Simulation summary

## SnSSe (S-Sn-Se from the bottom) on SnS₂ bilayer in AbC CbA stacking, sites lettered from the bottom, anions in capitals, strained to a common lattice
optB86b-vdW results
remark: not checked against measurements
potential step (top vacuum minus bottom vacuum): 325.4 mV

## PtSSe-on-PtS₂ bilayer with the PtSSe layer ordered S-Pt-Se upward, in the intermediate stacking midway between AbC AbC and AbC BcA, sites lettered from the bottom, anions in capitals, strained to a common lattice
HSE06-D3(BJ) on r2SCAN+rVV10 geometries results
remark: not checked against measurements
potential step (top vacuum minus bottom vacuum): 753.6 mV